Calculated properties

formula & symmetry & system & method & remark & result \\
\hline
GeO2 & P42/mnm & cleavage on the (100) plane, rutile-type structure, cut between atomic planes 0.50 Å apart, with O outermost on both sides & r2SCAN & - & tensile stress across the cleavage plane when rigidly opened by 0.15 Å 19.9 GPa; tensile stress across the cleavage plane when rigidly opened by 0.3 Å 28.7 GPa; tensile stress across the cleavage plane when rigidly opened by 0.45 Å 30.1 GPa; tensile stress across the cleavage plane when rigidly opened by 0.6 Å 28.9 GPa; tensile stress across the cleavage plane when rigidly opened by 0.8 Å 23.8 GPa; tensile stress across the cleavage plane when rigidly opened by 1.05 Å 17.0 GPa \\
bare β-Ga2O3(010) & - & Cl atom (in Cl2Si; bonded to Si; one of 2 alike) of reacted SiCl4 (split into Cl2Si (on O) and 2 × Cl (on Ga)), coverage 0.73 per nm² & HSE06 ΔSCF on r²SCAN+rVV10 geometries & its lab check passed, but had no case like this; the surface is metastable, as it has a lower form; other products may be lower & binding energy E$_{b}$ of the chlorine 2p3/2 level with respect to the vacuum level of the surface without adsorbates (calibrated to one measured line) 205.61 eV \\
ZrSi$_{2}$ & Cmcm & vacancy-mediated Mn diffusion, on Zr's site, paired with a Zr vacancy, axes c < a < b & PBEsol on r²SCAN geometries & - & magnetic moment of Mn at the transition state 1.87 μB \\
T-phase (P4mm) PbTiO$_{3}$ (001) layer between two grounded Rh (001) contacts & - & TiO$_{2}$-terminated bottom, PbO-terminated top, 16 cation monolayers, fcc Rh electrodes strained to match the film, abrupt single-domain supercell, polarization pointing toward the bottom electrode & PBEsol on r²SCAN+rVV10 geometries & the same calculation in HSE06 missed its lab check; carriers spilled into the film in r2SCAN+rVV10, so barriers and fields reflect a pinned band edge, not the interface & electron Schottky barrier height with polarization pointing away from the interface 0.76 eV; Schottky barrier for electrons Φ$_{Bn}$ (P toward the contact) -0.39 eV; E$_{F}$ − E$_{V}$ at the interface that the polarisation points away from 0.86 eV; hole injection barrier at the electrode to which the polarization points 2.02 eV \\
an extra Pt atom in amorphous W50Si20N30 & - & relaxed from the largest voids, mean over sites & r2SCAN & not checked against measurements; a learned potential made the glass & solution energy relative to bulk Pt -0.14 eV \\
adsorbate-free Cu(111) & - & C atom (bonded to H and 2 C, and to Cu of the surface; one of 2 alike) of intact adsorbed tricarbonyl(1,3-cyclohexadiene)ruthenium, coverage 1.14 × 10¹⁴ cm⁻² & r²SCAN ΔSCF on r²SCAN+rVV10 geometries & not checked against measurements; partly dissociated, with a bond stretched by over 18%; at best metastable, as a reacted form is lower & core-level C 1s binding-energy shift (relative to C bonded to H, 2 C and Ru in gaseous Ru(chd)(CO)3, a mean over 2 such atoms, after adding the adsorbate-free surface's work function) -1.92 eV; initial-state part of the C 1s shift (relative to C bonded to H, 2 C and Ru in gaseous Ru(chd)(CO)3, a mean over 2 such atoms, after adding the adsorbate-free surface's work function) 0.66 eV; final-state (screening) part of the C 1s shift (relative to C bonded to H, 2 C and Ru in gaseous Ru(chd)(CO)3, a mean over 2 such atoms, after adding the adsorbate-free surface's work function) -2.58 eV \\
reaction Ir(cod)(Cp)* → Ir(cyclo[CCHCHCHCH])(cod)* + H* on Ir(211) precovered with 5.5 H per nm² & - & 1.82 nm² cell, cod: 1,5-cyclooctadiene & r²SCAN+rVV10//rev-vdW-DF2 & the same calculation in rev-vdW-DF2 missed its lab check on clean surfaces' barriers; an adsorbate's ring lies on the surface, and has nearly left its metal; the barrier may be far too high, as the path may not begin at the reactant's lowest pose & reaction barrier measured from the adsorbed reactant 0.47 eV \\
a shorted capacitor of polar (Pca21) Hf0.5Zr0.5O2 (111) between Pt(111) electrodes & - & 6 cation planes thick, ordered alloy, fcc Pt strained to fit the film, abrupt single-domain model, polarization counted from cubic fluorite, with Al in place of all the outermost cations and 1/2 O removed for each outermost cation at its top interface & PBEsol on r²SCAN+rVV10 geometries & not checked against measurements; an electrode reconstructed; such voltages were far off in lab checks, mostly with the wrong sign & built-in bias from the top-minus-bottom electron barrier difference at zero electric displacement 0.23 V \\